Computed values

At the r2SCAN with HSE06's edges level, rocksalt hafnium nitride shows a Schottky barrier height for electrons φ_Bn at the GaN(10−10) contact, calculated with r2SCAN and HSE06 band-edge positions of 1.45 eV and a hole injection barrier E_F − E_VBM at the junction with GaN(10−10) (r2SCAN, HSE06-corrected band edges) of 1.75 eV.